{"compound": "GaAs (gallium monoarsenide)", "system": "point defect Pt_{Ga}, charge +1, spin 1, about Cs symmetry, nucleus: As with 4 Ga at 2.45 to 2.46 Å, 6.2 Å from the atom with the most spin, mean of 2 alike, the lower in isotropic coupling's size of 2 such", "method": "DD-PBE0 on HSE06 geometries", "remark": "the ground state is unsure; sensitive to the k-mesh", "quadrupole coupling eQVzz/h of ⁷⁵As [MHz]": 9.15, "net spin on the atom (in its Voronoi cell) [electrons]": 0.037}
{"compound": "clean GaN(10-10)", "system": "reaction PH3(g) → PH2* + H* (dissociative adsorption; PH2 goes to the Ga atom and H to the N atom) at two top atoms that face each other across a trough (bare Ga and bare N), 1.32 nm² cell", "method": "r2SCAN+rVV10", "remark": "this method missed its lab check on barriers", "activation barrier (from the adsorbed state) [eV]": 0.25, "transition-state energy (relative to the separated reactants) [eV]": -0.79, "reverse barrier [eV]": 1.09}
{"compound": "BN", "space_group": "F-43m", "system": "vacancy of N next to interstitial H, charge +1, spin 1/2, about C3v symmetry, nucleus: B with 4 N at 1.55 to 1.56 Å, 3.51 Å from the atom with the most spin, mean of 3 alike", "method": "DFT-HSE06", "remark": "in a test radical the isotropic part was over 25% off the all-electron value", "principal ¹¹B hyperfine value (smallest in size) [MHz]": 5.60, "principal ¹¹B hyperfine value (middle in size) [MHz]": 5.77, "principal ¹¹B hyperfine value (largest in size) [MHz]": 8.67, "core-polarization part of the isotropic ¹¹B hyperfine coupling [MHz]": -0.74}
{"compound": "non-crystalline In–Ga–Zn oxide with [In]:[Ga]:[Zn] = 1:4:1", "system": "Ga atom (bonded to 4 O; 3.45 Å from the defect) at an O vacancy (charge +2; the missing O was bonded to 2 Ga and 1 Zn; nearest metals Ga at 2.3 Å, Zn at 2.4 Å, Ga at 2.6 Å, Ga at 3.5 Å and Ga at 3.6 Å)", "method": "DFT-r2SCAN", "remark": "such values missed their lab check; a learned potential made the glass", "quadrupole coupling C_Q of ⁷¹Ga [MHz]": -20.0, "field-gradient asymmetry η": 0.89}
{"compound": "formation of cyclo[CH2CH2CH2CH2CH]* and H* from cyclo[CH2CH2CH2CH2CH2]* on the Ti5Si3(0001) facet with Si/Ti termination", "method": "r2SCAN+rVV10//rev-vdW-DF2", "remark": "not checked against measurements; run without spin, with rev-vdW-DF2's change with spin added; the program warned about an electronic state", "reaction energy (each species adsorbed separately) [eV]": -2.08}
{"compound": "reaction Zr(cyclo[CCHCHCHCH])Cl3* → ZrCl3* + cyclo[CCHCHCHCH]* on Si-terminated ZrSi2(021) (axes c < a < b)", "method": "optB88-vdW//rev-vdW-DF2", "remark": "the same calculation in rev-vdW-DF2 missed its lab check; close to its periodic image, so may depend on the cell's size; DFT didn't follow the whole path", "activation barrier from the adsorbed reactant [eV]": 0.86}
{"compound": "PtSSe (Se-Pt-S from the bottom) on ZrS2 bilayer midway between AbC AcB and AbC BaC stacking", "system": "stacking sequence read from the bottom up, capital letters denote anions, lattice-matched by strain", "method": "HSE06-D3(BJ) on r2SCAN+rVV10 geometries", "remark": "not checked against measurements", "electrostatic potential step (vacuum above minus below) [mV]": -773.7}
{"compound": "bare WC(0001), ending in W", "system": "ordered monolayer of the amine C4H11N (R-NH2 → RNH2*, R = butyl), 5.47 molecules per nm², 2 per cell", "method": "rev-vdW-DF2", "number of gauche bonds in the tails [per cell]": 0, "mean number of bonds to the surface [per molecule]": 1, "mean bond length from the molecule's N to the surface's W [Å]": 2.34}
{"compound": "AlTiN2", "space_group": "I4_1/amd, #141", "system": "Ar bound to the N vacancy, Ar next to 3 Al, 3 Ti and 10 N, vacancy formation included, Ar from Ar gas, removed N referenced to the pure element", "method": "r2SCAN+rVV10 on rescaled r2SCAN geometries", "remark": "not checked against measurements", "solution energy (without zero-point energy) [eV]": 12.39, "solution energy (with zero-point energy from r2SCAN) [eV]": 12.44}
{"compound": "Al7InN8", "space_group": "Cm, #8", "system": "point defect Nb_{Al}, atomically ordered alloy, substitution at the 4b Wyckoff site, 4 neighbouring N atoms, average site–N distance 1.90 Å", "method": "DD-RSH-CAM", "distance from the Nb atom to its nearest neighbour, N (charge +2) [Å]": 1.92, "displacement of the Nb atom from the lattice site (charge +2) [Å]": 0.05, "distance from the Nb atom to its nearest neighbour, N (charge +1) [Å]": 1.97, "displacement of the Nb atom from the lattice site (charge +1) [Å]": 0.12, "distance from the Nb atom to its nearest neighbour, N (charge 0) [Å]": 2.07, "displacement of the Nb atom from the lattice site (charge 0) [Å]": 0.23}
{"compound": "β-Ga2O3", "space_group": "C2/m", "system": "Ca on Ga's site next to Cl on O's site, in its lowest form at each charge", "method": "DFT-HSE06", "remark": "not checked against measurements", "relaxation volume (charge 0) [Å³]": 21.8, "slope of the formation energy with tensile biaxial strain in the (001) plane (charge 0) [meV/%]": -309, "slope of the formation energy with tensile strain under uniaxial stress along [100] (charge 0) [meV/%]": -68}
{"compound": "inward diffusion of H at the Al-terminated θ-CuAl2(001) surface", "system": "1.4 H atoms/nm², from its most stable site up to 2.15 Å deep to that 2.15 to 5 Å deep", "method": "r2SCAN+rVV10 on rescaled rev-vdW-DF2 geometries", "remark": "not checked against measurements", "overall barrier (without zero-point energy) [eV]": 0.31}
{"compound": "polar Pca2₁ phase of Hf0.75Zr0.25O2 with 3.12 cat.% Mg and compensating vacancies on 1.56% of O sites", "system": "zero external stress, random alloy modelled by one Hf23Zr8MgO63 SQS", "method": "DFT (LDA)", "remark": "not checked against measurements", "Hill bulk modulus [GPa]": 228, "Hill shear modulus [GPa]": 110}
{"compound": "Mg at the Σ5 (310)[001] symmetric tilt grain boundary in bcc W", "system": "substituting for W, 3.15 solute atoms per nm²", "method": "DFT-r2SCAN", "shortest Mg-W distance [Å]": 2.61, "Bader charge of the Mg solute [e]": 1.56, "expansion normal to the boundary, relative to the clean one [Å]": 0.03}
{"compound": "additional Ar atom in a-Ti35Al15N50", "system": "in one cell, at the highest saddle of the easiest endless path, with nearby atoms Ti 2.41, Ti 2.49, Ti 2.60, N 2.64, N 2.66, Ti 2.66, N 2.72, N 2.76, Ti 2.84 Å away", "method": "DFT-r2SCAN", "remark": "a learned potential made the glass", "Bader charge of Ar [e]": -0.22, "rough partial volume of Ar [Å³]": 15.9, "change in the cell's magnetic moment on adding Ar [μB]": -0.71, "largest displacement of a host atom (one of N) [Å]": 1.93}
{"compound": "the reaction CHC(O)CC(CH)O* → CHC(O)CCO* + CH* on Ir(100)", "method": "rev-vdW-DF2", "C-C distance in the transition state (breaking bond) [Å]": 2.19, "magnitude of the transition state's imaginary frequency (rigid slab) [cm-1]": 374, "net Bader charge on the adsorbate in the transition state [e]": -0.72, "zero-point correction to the forward barrier [eV]": -0.07}